Relaxed structures from a DFT study of the In vacancy at the P core of the Lomer edge dislocation in InP (F-43m)

They can include metastable forms and reference structures, such as a clean host or a free molecule. Learned potentials proposed many of the starting structures, and made any amorphous part.

The defect in the dipole's cell (In279P280, net moment 1 μB), relaxed in r2SCAN:
559
Lattice="20.6708 -20.9767 -2.0937 20.6722 20.9767 2.0832 0 0 16.707" pbc="T T T"
In 13.064 -12.516 -0.05
In 20.671 -18.754 -0.005
P 22.834 -17.254 -0.006
P 18.692 -17.21 -0.005
In 21.23 -12.78 -0.011
In 25.38 -12.808 -0.009
In 17.17 -12.666 -0.016
P 27.544 -11.358 -0.009
P 23.324 -11.273 -0.009
P 19.246 -11.211 -0.011
P 11.03 -11.057 0.007
P 15.172 -11.147 -0.026
In 8.948 -6.901 0.003
In 13.104 -6.901 -0.003
In 17.189 -6.834 -0.005
In 21.21 -6.739 -0.007
In 25.367 -6.74 -0.01
In 29.591 -6.661 -0.008
In 33.805 -6.661 -0.01
P 11.027 -5.528 -0.002
P 6.934 -5.413 -0.001
P 15.12 -5.416 -0.005
P 19.129 -5.23 -0.006
P 23.248 -5.226 -0.008
P 27.426 -5.186 -0.012
P 35.968 -5.179 -0.011
P 31.7 -5.078 -0.009
In 9.66 -1.199 -0.003
In 12.402 -1.199 -0.004
In 5.71 -0.821 -0.003
In 16.355 -0.823 -0.008
In 1.538 -0.747 -0.005
In 20.527 -0.749 -0.014
In 24.762 -0.7 -0.026
In 38.658 -0.719 -0.018
In 29.109 -0.629 0.032
In 34.36 -0.628 -0.005
In 29.904 2.67 2.039
P 20.213 -20.202 2.084
In 23.106 -15.779 2.081
In 18.98 -15.745 2.082
P 25.27 -14.316 2.083
P 21.089 -14.25 2.083
P 17.096 -14.083 2.084
In 19.281 -9.76 2.079
In 23.354 -9.767 2.079
In 27.545 -9.805 2.079
In 11.034 -9.668 2.096
In 15.198 -9.732 2.062
P 8.921 -8.314 2.083
P 13.137 -8.31 2.081
P 17.245 -8.27 2.076
P 25.445 -8.267 2.078
P 21.303 -8.224 2.08
P 29.622 -8.223 2.079
In 11.029 -4.115 2.078
In 7.057 -3.991 2.083
In 15.002 -3.993 2.079
In 18.919 -3.761 2.08
In 23.049 -3.725 2.075
In 27.284 -3.676 2.081
In 36.109 -3.663 2.078
In 31.696 -3.537 2.09
P 9.079 -2.566 2.077
P 12.98 -2.568 2.077
P 5.248 -2.259 2.084
P 16.812 -2.263 2.079
P 20.903 -2.215 2.077
P 25.082 -2.195 2.067
P 29.39 -2.159 2.098
P 38.324 -2.201 2.073
P 34.007 -2.124 2.081
In 8.503 2.032 2.08
In 13.557 2.03 2.079
In 4.192 2.198 2.086
In 17.865 2.195 2.083
In 22.051 2.219 2.087
In 37.241 2.249 2.079
In 26.15 2.268 2.078
In 33.425 2.767 2.059
P 11.029 3.217 2.083
P 6.448 3.62 2.086
P 15.61 3.618 2.083
P 19.89 3.722 2.083
P 24.02 3.77 2.081
P 27.847 4.092 2.062
P 35.541 4.072 2.075
P 31.633 4.462 2.051
In 8.942 8.011 2.082
In 13.116 8.009 2.08
In 17.348 8.165 2.079
In 21.494 8.193 2.072
In 25.544 8.313 2.067
In 29.593 8.583 2.129
P 11.029 9.596 2.083
P 15.184 9.617 2.081
P 19.399 9.704 2.079
P 23.468 9.771 2.074
P 27.48 9.907 2.093
In 17.356 14.241 2.082
In 21.513 14.242 2.082
In 25.524 14.167 2.083
P 19.476 15.755 2.082
P 23.584 15.766 2.083
P 11.03 -5.554 4.145
In 9.661 -1.182 4.134
In 12.398 -1.184 4.135
In 31.678 5.8 4.145
In 20.687 -18.757 4.171
P 22.848 -17.254 4.171
P 18.712 -17.208 4.172
In 21.245 -12.774 4.171
In 25.386 -12.805 4.17
In 17.192 -12.651 4.173
In 13.112 -12.462 4.173
P 27.548 -11.356 4.169
P 23.334 -11.267 4.17
P 19.266 -11.2 4.173
P 11.021 -11.081 4.173
P 15.213 -11.106 4.173
In 8.942 -6.913 4.167
In 13.12 -6.911 4.165
In 17.18 -6.849 4.172
In 21.205 -6.741 4.168
In 25.357 -6.748 4.17
In 29.585 -6.669 4.17
In 33.811 -6.67 4.17
P 6.938 -5.409 4.173
P 15.121 -5.41 4.17
P 19.117 -5.237 4.168
P 23.242 -5.224 4.165
P 27.416 -5.196 4.17
P 35.973 -5.184 4.166
P 31.701 -5.092 4.174
In 1.551 -0.753 4.173
In 5.713 -0.824 4.167
In 16.344 -0.829 4.164
In 20.502 -0.763 4.168
In 24.722 -0.733 4.165
In 29.002 -0.667 4.169
In 38.681 -0.733 4.165
In 34.391 -0.647 4.167
P 7.931 0.636 4.171
P 14.127 0.635 4.17
P 18.314 0.747 4.171
P 3.742 0.751 4.175
P 22.509 0.767 4.173
P 26.73 0.831 4.168
P 36.669 0.826 4.17
P 30.57 1.373 4.184
P 32.801 1.384 4.166
In 11.028 4.821 4.164
In 6.65 5.109 4.176
In 15.404 5.107 4.173
In 19.616 5.196 4.17
In 23.735 5.233 4.169
In 27.705 5.504 4.155
In 35.668 5.502 4.163
P 8.919 6.445 4.173
P 13.136 6.444 4.172
P 17.453 6.661 4.174
P 21.626 6.731 4.172
P 25.611 6.904 4.17
P 29.591 7.145 4.177
P 33.774 7.129 4.161
In 11.027 11.162 4.172
In 15.179 11.171 4.17
In 19.366 11.212 4.167
In 23.434 11.222 4.164
In 27.488 11.302 4.178
P 17.275 12.715 4.17
P 13.103 12.755 4.171
P 21.413 12.758 4.168
P 25.443 12.75 4.174
In 19.685 17.247 4.169
In 23.805 17.233 4.167
P 21.82 18.772 4.168
In 11.034 -9.668 6.25
In 11.029 -4.18 6.235
P 9.107 -2.591 6.205
P 12.951 -2.593 6.207
In 13.533 2.026 6.25
P 20.22 -20.203 6.259
In 23.107 -15.779 6.26
In 18.98 -15.744 6.262
P 21.09 -14.25 6.26
P 25.27 -14.315 6.259
P 17.096 -14.082 6.263
In 19.282 -9.757 6.267
In 23.35 -9.768 6.262
In 27.543 -9.807 6.26
In 15.196 -9.729 6.281
P 8.924 -8.309 6.258
P 13.134 -8.304 6.257
P 17.245 -8.267 6.27
P 25.441 -8.27 6.26
P 21.303 -8.219 6.262
P 29.621 -8.226 6.259
In 7.047 -3.999 6.264
In 15.01 -4.004 6.264
In 18.906 -3.769 6.257
In 23.031 -3.739 6.258
In 27.272 -3.68 6.258
In 36.115 -3.667 6.256
In 31.692 -3.532 6.257
P 5.258 -2.252 6.263
P 16.799 -2.258 6.261
P 20.886 -2.223 6.258
P 25.061 -2.209 6.259
P 38.333 -2.208 6.255
P 29.371 -2.141 6.258
P 34.013 -2.125 6.256
In 8.523 2.028 6.251
In 4.206 2.198 6.26
In 17.848 2.194 6.255
In 22.035 2.215 6.259
In 26.129 2.248 6.259
In 37.263 2.251 6.255
In 29.912 2.752 6.256
In 33.456 2.756 6.257
P 11.027 3.227 6.258
P 6.465 3.612 6.267
P 15.589 3.611 6.265
P 19.874 3.721 6.26
P 24.006 3.768 6.26
P 27.816 4.086 6.258
P 35.562 4.075 6.257
P 31.683 4.475 6.257
In 8.944 8.012 6.262
In 13.109 8.011 6.261
In 17.335 8.171 6.261
In 21.471 8.207 6.26
In 25.518 8.335 6.259
In 29.587 8.534 6.258
P 11.027 9.599 6.262
P 15.175 9.621 6.261
P 19.383 9.714 6.261
P 23.446 9.786 6.26
P 27.488 9.893 6.258
In 17.362 14.236 6.261
In 21.517 14.237 6.259
In 25.521 14.172 6.259
P 19.481 15.753 6.258
P 23.584 15.771 6.258
In 20.674 -18.754 8.348
P 22.839 -17.255 8.347
P 18.694 -17.211 8.348
P 27.543 -11.359 8.349
P 11.03 -11.054 8.341
In 8.947 -6.913 8.347
In 13.105 -6.913 8.349
In 25.357 -6.746 8.348
In 29.585 -6.668 8.346
In 33.811 -6.669 8.344
P 11.026 -5.534 8.35
P 27.416 -5.195 8.347
P 35.972 -5.182 8.347
P 31.701 -5.09 8.341
In 20.493 -0.765 8.349
In 29 -0.667 8.347
In 38.685 -0.734 8.345
In 34.392 -0.647 8.345
P 18.3 0.752 8.348
P 22.501 0.766 8.346
P 36.672 0.825 8.341
P 30.57 1.373 8.329
P 32.801 1.384 8.348
P 21.626 6.73 8.349
P 25.611 6.904 8.348
P 29.591 7.145 8.339
In 27.491 11.304 8.336
P 25.444 12.751 8.344
In 19.694 17.241 8.348
In 23.812 17.23 8.347
P 21.83 18.77 8.348
In 21.23 -12.78 8.354
In 25.378 -12.808 8.35
In 17.168 -12.663 8.361
In 13.063 -12.515 8.396
P 23.322 -11.273 8.351
P 19.246 -11.21 8.355
P 15.169 -11.143 8.371
In 17.188 -6.833 8.352
In 21.206 -6.737 8.352
P 6.941 -5.41 8.351
P 15.112 -5.413 8.351
P 19.124 -5.225 8.352
P 23.243 -5.22 8.354
In 9.543 -1.354 8.351
In 12.514 -1.354 8.352
In 1.559 -0.754 8.354
In 5.723 -0.821 8.353
In 16.334 -0.826 8.35
In 24.718 -0.733 8.352
P 7.993 0.62 8.352
P 14.065 0.619 8.35
P 3.755 0.756 8.353
P 26.727 0.83 8.35
In 11.028 4.821 8.352
In 6.651 5.112 8.353
In 15.403 5.111 8.351
In 19.615 5.196 8.35
In 23.735 5.234 8.35
In 27.705 5.504 8.361
In 35.668 5.502 8.35
In 31.678 5.8 8.369
P 8.92 6.445 8.352
P 13.135 6.445 8.351
P 17.453 6.662 8.35
P 33.774 7.129 8.352
In 11.027 11.159 8.353
In 15.182 11.168 8.353
In 19.367 11.212 8.354
In 23.434 11.223 8.355
P 13.106 12.75 8.352
P 17.276 12.714 8.352
P 21.414 12.76 8.352
P 20.194 -20.201 10.433
In 18.932 -15.753 10.445
In 23.079 -15.783 10.441
P 21.055 -14.261 10.44
P 25.253 -14.323 10.436
P 17.036 -14.102 10.448
In 19.281 -9.757 10.439
In 23.352 -9.766 10.438
In 27.544 -9.805 10.436
In 11.022 -9.669 10.437
In 15.2 -9.712 10.44
P 8.92 -8.302 10.439
P 13.126 -8.306 10.439
P 17.25 -8.259 10.439
P 25.444 -8.267 10.438
P 21.302 -8.222 10.438
P 29.622 -8.223 10.436
In 7.047 -3.999 10.439
In 15.01 -4.001 10.438
In 18.916 -3.756 10.442
In 23.045 -3.723 10.444
In 27.283 -3.675 10.436
In 36.111 -3.661 10.435
In 31.696 -3.536 10.424
P 5.257 -2.252 10.442
P 16.801 -2.255 10.44
P 20.898 -2.21 10.445
P 29.389 -2.158 10.418
P 38.327 -2.2 10.438
P 34.008 -2.123 10.432
In 4.199 2.199 10.446
In 17.858 2.196 10.441
In 22.049 2.218 10.432
In 37.242 2.249 10.431
In 26.149 2.268 10.44
P 11.029 3.226 10.445
P 6.46 3.611 10.437
P 15.597 3.61 10.435
P 19.886 3.72 10.438
P 24.018 3.769 10.438
P 35.541 4.071 10.438
In 8.943 8.01 10.443
In 13.115 8.009 10.444
In 17.349 8.165 10.444
In 21.494 8.192 10.448
In 25.546 8.315 10.45
In 29.594 8.583 10.386
P 11.029 9.595 10.442
P 15.184 9.616 10.442
P 19.4 9.704 10.443
P 23.469 9.771 10.444
P 27.482 9.911 10.424
In 17.361 14.239 10.44
In 21.516 14.244 10.438
In 25.524 14.168 10.434
P 19.48 15.758 10.44
P 23.589 15.771 10.437
In 11.028 -4.18 10.465
P 9.107 -2.59 10.496
P 12.95 -2.592 10.497
P 25.079 -2.193 10.451
In 8.521 2.029 10.452
In 13.538 2.028 10.45
In 29.904 2.67 10.474
In 33.425 2.766 10.455
P 27.846 4.091 10.453
P 31.633 4.462 10.462
In 20.575 -18.745 12.525
P 22.775 -17.261 12.524
P 18.558 -17.218 12.525
In 21.23 -12.781 12.524
In 25.379 -12.809 12.523
In 17.173 -12.659 12.525
In 13.089 -12.475 12.527
P 27.543 -11.359 12.523
P 23.323 -11.274 12.523
P 19.249 -11.208 12.525
P 11.025 -11.054 12.528
P 15.19 -11.119 12.526
In 8.94 -6.914 12.535
In 13.11 -6.916 12.534
In 17.186 -6.831 12.525
In 21.208 -6.738 12.525
In 25.366 -6.74 12.526
In 29.59 -6.661 12.522
In 33.805 -6.661 12.522
P 6.938 -5.409 12.53
P 15.113 -5.413 12.528
P 19.125 -5.228 12.527
P 23.246 -5.224 12.526
P 27.424 -5.186 12.527
P 35.97 -5.179 12.523
P 31.7 -5.078 12.523
In 5.708 -0.822 12.538
In 16.357 -0.823 12.537
In 1.539 -0.747 12.536
In 20.528 -0.746 12.537
In 24.762 -0.7 12.545
In 38.659 -0.718 12.529
In 29.109 -0.629 12.485
In 34.361 -0.628 12.518
P 7.927 0.636 12.532
P 14.136 0.633 12.528
P 18.334 0.748 12.523
P 3.733 0.751 12.53
P 22.549 0.773 12.518
P 26.809 0.814 12.491
P 36.635 0.826 12.515
P 32.689 1.34 12.472
In 11.032 4.819 12.54
In 6.64 5.107 12.53
In 15.427 5.104 12.531
In 19.663 5.185 12.539
In 35.602 5.477 12.549
P 8.915 6.44 12.53
P 13.149 6.438 12.53
P 17.485 6.649 12.529
P 21.684 6.708 12.534
P 25.678 6.88 12.544
P 29.593 7.25 12.49
In 11.028 11.162 12.529
In 15.181 11.171 12.528
In 19.368 11.213 12.528
In 23.434 11.229 12.524
In 27.496 11.303 12.516
P 17.277 12.715 12.528
P 13.104 12.755 12.529
P 21.413 12.762 12.525
P 25.447 12.75 12.521
In 19.688 17.249 12.529
In 23.811 17.231 12.527
P 21.828 18.773 12.528
P 11.025 -5.552 12.556
In 9.661 -1.18 12.567
In 12.399 -1.179 12.568
P 30.493 1.465 12.621
In 23.811 5.206 12.554
In 27.81 5.518 12.562
In 31.532 5.718 12.628
P 33.659 7.045 12.57
P 20.193 -20.201 14.617
In 18.932 -15.753 14.605
In 23.078 -15.783 14.608
P 21.054 -14.26 14.609
P 25.249 -14.319 14.61
P 17.036 -14.103 14.603
In 19.282 -9.757 14.611
In 23.354 -9.767 14.611
In 27.546 -9.804 14.61
In 11.023 -9.667 14.62
In 15.203 -9.714 14.615
P 8.918 -8.306 14.625
P 13.13 -8.31 14.623
P 17.252 -8.259 14.613
P 25.446 -8.267 14.611
P 21.304 -8.224 14.612
P 29.623 -8.221 14.61
In 11.028 -4.116 14.624
In 7.059 -3.993 14.621
In 14.999 -3.995 14.618
In 18.921 -3.759 14.615
In 23.053 -3.729 14.613
In 27.314 -3.652 14.612
In 36.099 -3.654 14.61
In 31.676 -3.513 14.611
P 9.079 -2.566 14.624
P 12.979 -2.568 14.623
P 5.248 -2.262 14.62
P 16.811 -2.266 14.616
P 20.907 -2.219 14.614
P 25.087 -2.204 14.613
P 38.321 -2.205 14.609
P 29.397 -2.111 14.611
P 34.002 -2.113 14.61
In 8.492 2.033 14.623
In 13.594 2.032 14.621
In 4.153 2.201 14.62
In 17.959 2.202 14.616
In 22.283 2.24 14.614
In 26.679 2.254 14.612
In 37.033 2.295 14.609
In 33.016 2.685 14.611
P 11.038 3.214 14.617
P 6.426 3.616 14.617
P 15.665 3.611 14.616
P 20.027 3.705 14.614
P 24.362 3.743 14.613
P 35.202 4.045 14.609
P 28.582 4.131 14.611
P 30.862 4.225 14.61
In 8.942 8.01 14.617
In 13.117 8.009 14.617
In 17.349 8.165 14.613
In 21.491 8.194 14.613
In 25.536 8.335 14.611
In 29.584 8.581 14.611
P 11.029 9.595 14.616
P 15.185 9.617 14.615
P 19.399 9.705 14.613
P 23.459 9.781 14.612
P 27.48 9.921 14.612
In 17.358 14.241 14.615
In 21.516 14.243 14.614
In 25.527 14.166 14.611
P 19.478 15.756 14.614
P 23.589 15.767 14.614
P 30.493 1.465 16.599
In 31.533 5.717 16.593
P 33.659 7.044 16.65
P 7.933 0.631 16.706
P 14.132 0.627 16.706
P 3.732 0.75 16.708
P 18.335 0.746 16.706
P 22.549 0.772 16.709
P 26.809 0.814 16.734
P 36.634 0.825 16.703
In 11.033 4.814 16.7
In 6.636 5.113 16.703
In 15.431 5.109 16.698
In 19.664 5.187 16.689
In 23.812 5.207 16.671
In 27.81 5.519 16.66
In 35.602 5.477 16.669
P 8.916 6.439 16.703
P 13.149 6.437 16.701
P 17.488 6.653 16.699
P 21.685 6.709 16.692
P 25.678 6.88 16.679
P 29.594 7.25 16.732
In 11.027 11.163 16.703
In 15.18 11.172 16.702
In 19.366 11.212 16.7
In 23.433 11.229 16.699
In 27.493 11.302 16.71
P 17.276 12.715 16.702
P 25.446 12.75 16.702
P 13.103 12.756 16.703
P 21.412 12.761 16.701
In 19.684 17.246 16.702
In 23.806 17.23 16.703
P 21.82 18.768 16.702
P 32.689 1.34 16.75
